Computed values

* La$_{3}$Y$_{2}$Mg [No. 123]: r²SCAN 5d-projected local density of states at the Fermi level per eV per lanthanum atom 0.91, 4f-projected local density of states at the Fermi level per eV per lanthanum atom 0.090, 4d-projected local density of states at the Fermi level per eV per yttrium atom 0.65
* PtCu3Zn6 [P21/m]: r²SCAN 5d-projected local density of states at the Fermi level per eV per platinum atom 0.25, 3d-projected local density of states at the Fermi level per eV per copper atom 0.069, 3d-projected local density of states at the Fermi level per eV per zinc atom 0.007